Computed values

When the band of the C-H stretch of CH bonded to two C and Ru (4 modes per cell) at the reacting site before the step O-Ru(EtCp)* + N2H4 → O-Ru(NHNH2)* + EtCpH (earlier: Ru(EtCp)(dmpd) binds at O-H and loses dmpd as Hdmpd; dmpd = 2,4-dimethylpentadienyl) on low-cristobalite SiO2(101) (single-silanol coverage: 4.9 nm⁻²) (1.6 nm² cell) is calculated with r2SCAN+rVV10 (remark: such values missed their lab check in r2SCAN+rVV10), the harmonic wavenumber (intensity-weighted mean) is 3208 cm-1, the anharmonic wavenumber (Morse estimate) is 3080 cm-1 and the harmonic wavenumber with D in place of H is 2377 cm-1.